Calculated properties

## rutile germanium dioxide, yttrium incorporated on the germanium sublattice (Y_Ge), charge +1, spin 1, about C2v symmetry, nucleus: O with 3 Ge at 1.87 to 1.92 Å, 2.55 Å from the atom with the most spin, mean of 4 alike
r2SCAN on HSE06 geometries results
remark: in a test radical the isotropic part was over 25% off the all-electron value
isotropic ¹⁷O hyperfine constant A_iso: -2.45 MHz
anisotropic ¹⁷O hyperfine coupling constant b (A∥ = a + 2b): -4.01 MHz

## bare Ag(111) following hydrogen adsorption, 1.2 × 10¹⁴ cm⁻² H added, removal of one surface atom as AgH(g), surface area of 0.86 nm² per cell
RPBE//r2SCAN+rVV10 results
remark: not checked against measurements; an upper bound
ΔE_removal at the most favorable site found, with any ligands drawn from the surface: 2.09 eV

## amorphous 2:3:1 indium-gallium-zinc oxide, In atom (with a share of the trapped electrons; neighbours O at 2.13, 2.14, 2.17 and 2.19 Å; nearest metal In at 2.72 Å; 1.77 Å from the defect) at an O vacancy (charge 0; the missing O was bonded to 3 In; nearest metals In at 1.8 Å, In at 2.0 Å, In at 2.5 Å, Zn at 3.4 Å and Ga at 3.5 Å)
HSE06 ΔSCF on r2SCAN geometries results
remark: not checked against measurements; a learned potential made the glass
In 3d BE shift vs. mean In BE of the defect-free film: -0.12 eV

## wurtzite aluminum nitride, carbon incorporated on the aluminum sublattice (C_Al), charge 0, Cs symmetry, local vibrational mode: the highest of 3
HSE06 at r2SCAN's lattice results
vibrational frequency in the harmonic approximation: 1020 cm⁻¹

## a shorted capacitor of polar (Pca21) Hf0.5Zr0.5O2 (111) between Ir(111) electrodes, 6 cation planes thick, ordered alloy, fcc Ir strained to fit the film, abrupt single-domain model, polarization counted from cubic fluorite, with 1/2 F added for each outermost cation at its top interface, polarized toward the top interface
RPBE on r2SCAN+rVV10 geometries results
remark: not checked against measurements; includes any change in the interface's reconstruction
energy change from the stoichiometric interface (relative to F2 at 0 K, uncorrected): -2.61 eV per F added

## short-circuited Mo(110)/HfO₂(001)/Mo(110) capacitor with a polar Pca2_1 film, 8 cation planes thick, bcc Mo strained to fit the film, abrupt single-domain model, polarization counted from cubic fluorite, with 1/2 O removed and 1/2 N added for each outermost cation at its top interface, polarized toward the top interface, planes counted from the interface that the polarization points away from
r2SCAN+rVV10 results
remark: not checked against measurements
out-of-plane polar offset Δz(cation–anion) at cation plane 2: 0.26 Å
out-of-plane polar offset Δz(cation–anion) at cation plane 3: 0.27 Å
out-of-plane polar offset Δz(cation–anion) at cation plane 4: 0.27 Å
out-of-plane polar offset Δz(cation–anion) at cation plane 5: 0.28 Å
out-of-plane polar offset Δz(cation–anion) at cation plane 6: 0.28 Å
out-of-plane polar offset Δz(cation–anion) at cation plane 7: 0.28 Å

## amorphous 1:4:1 indium-gallium-zinc oxide, 12 O atoms (those within 4 Å of the defect) at an O vacancy holding one H (charge +1; as H on metal; the missing O was bonded to 1 In, 1 Ga and 1 Zn; nearest metals Ga at 1.9 Å, In at 2.2 Å, Zn at 2.2 Å, Ga at 3.4 Å and Ga at 3.6 Å)
r²SCAN results
remark: not checked against measurements; a learned potential made the glass; without the cell's charged background, about 0.2 eV higher per unit of positive charge
mean O 1s binding energy shift in the initial-state approximation, relative to the same atoms without the defect: 0.22 eV

## TaN in P-6m2, interstitial Cr
PBEsol on r2SCAN geometries results
remark: not checked against measurements
heat of solution of Cr from bulk chromium: 8.58 eV

## cubic indium phosphide in F-43m, cubic, phosphorus–phosphorus complex (P_In–P_In), charge +1, spin 1/2, about C1 symmetry, nucleus: P with 1 P at 2.23 Å and 3 In at 2.59 to 2.64 Å, 4.1 Å from the atom with the most spin
HSE06 results
remark: this charge is never the stable one; the isotropic part lacks core polarization
A_iso(³¹P): 87.0 MHz
dipolar ³¹P hyperfine coupling T (A∥ = A_iso + 2T): 20.1 MHz

## reactant adduct in the vapor-phase protolysis step In(CH₃)₃ + CH₃CH₂OH → In(CH₃CH₂O)(CH₃)₂ + CH₄, total electron spin 0
ωB97X-D3(BJ) results
separation of the hydrogen and carbon atoms between which the reaction forms a bond: 3.02 Å
Mayer bond order of the H–C bond formed in the reaction: 0.00

## amorphous SiO₂ with a surface OH concentration of 4.1 per nm², reaction O-H* + O-SiMe2Cl* → (O)2SiMe2* + HCl (later ligand exchange; following O-H* + SiMe2Cl2 → O-SiMe2Cl* + HCl; the grafted Si is bonded to one O of the surface), A = 1.45 nm² per surface cell
transition-state theory on ωB97M-V//r2SCAN+rVV10 with a CCSD(T) cluster correction results
remark: r2SCAN+rVV10 missed its lab check on barriers; one patch of a glass that a learned potential made
log10 of the rate coefficient for crossing the barrier, in s⁻¹, at 100 °C: -6.9
log10 of the rate coefficient for crossing the barrier, in s⁻¹, at 200 °C: -3.0
log10 of the rate coefficient for crossing the barrier, in s⁻¹, at 300 °C: -0.4
log10 of the rate coefficient for crossing the barrier, in s⁻¹, at 400 °C: 1.4

## Ge-Ge bond oxidation of Ge(OH)₃-GeH₃ (germanium cluster model) by peracetic acid with HF in aqueous solution, microsolvated by 3 additional waters, 1 M etchant with its components preassociated, oxidation via a stepwise route
ωB97M-V/SMD//B3LYP-D4 results
remark: this method missed its lab check; ωB97M-V's barriers for Ge and SiGe are far above those from measured etch rates
largest free energy barrier at 25 °C measured from the reactants or any preceding minimum: 95.6 kJ mol⁻¹
lg(k/s⁻¹) per bond from Eyring theory at 25 °C and c(preassociated etchant) = 1 mol/L: -4.0